## ordered W0.5Mo0.5O3 (Amm2, No. 38)
GW (G0W0@PBE) results
computed band-gap energy: 2.50 eV

## Pb3Se2SnTe2 (C2/m, No. 12)
DFT-LDA results
computed band-gap energy: 0.24 eV